Calculated properties

## monoclinic Ti2Ru3Ni2Al3(1 0 0) surface (C2/m, no. 12), 11.9 Å thick layer
HSE results
calculated bandgap energy: 0.00 eV

## Y2PdGe2 (P4/mbm), (100) surface, 10.1 Å film
r²SCAN results
calculated bandgap energy: 0.00 eV

## HfZrTi2Ni4Si4 (Cm)
HSE results
calculated bandgap energy: 0.00 eV

## monoclinic Ni4ZnAl(1 0 0) surface (C2/m, no. 12), 11.5 Å thick layer
HISS results
calculated bandgap energy: 0.00 eV